β-Si3N4 (P63/m), Ge on Si's site next to O on N's site, charge 0, spin 1/2, on the N site with 3 Si at a mean 1.73 Å, about Cs symmetry, nucleus: N with 3 Si at 1.75 to 1.76 Å, 2.55 Å from the atom with the most spin
functional: HSE
remark: this charge is never the stable one
l = 1 component of the spin population in the atom's PAW sphere: 0.041 electrons

alpha-quartz SiO2 (No. 154), Al_{Si}, charge +1, spin 1, about C2 symmetry, nucleus: O with 1 Si at 1.60 Å and 1 Al at 1.67 Å, 2.79 Å from the atom with the most spin, mean of 2 alike
functional: HSE
remark: HSE06, which gave the structure, may spread the hole too far
l = 1 component of the spin population in the atom's PAW sphere: 0.099 electrons

monoclinic HfO2 (No. 14), H_{i}–Si_{Hf} complex, charge 0, spin 1/2, about C1 symmetry, nucleus: O with 3 Hf at 2.06 to 2.16 Å, 2.85 Å from the atom with the most spin
functional: HSE
remark: this charge is never the stable one
l = 1 component of the spin population in the atom's PAW sphere: 0.014 electrons

alpha-Al2O3 (R-3c), P on Al's site, charge -3, spin 1/2, about C1 symmetry, nucleus: O with 3 Al at 1.78 to 1.92 Å and 1 P at 1.94 Å, 1.94 Å from the atom with the most spin
functional: HSE
remark: this charge is never the stable one
l = 1 component of the spin population in the atom's PAW sphere: 0.032 electrons

InGaZnO4 (No. 10), Hg_{Ga}, Ga and Zn ordered in rows, charge 0, spin 1/2, about Cs symmetry, nucleus: O with 1 Hg at 2.09 Å and 3 In at 2.19 to 2.22 Å, 4.27 Å from the atom with the most spin
functional: HSE
l = 1 component of the spin population in the atom's PAW sphere: 0.134 electrons